1. Y5ScGa2O2 (Amm2): r2SCAN Sc–neighbour distance averaged over the 2 closest atoms 2.300 angstrom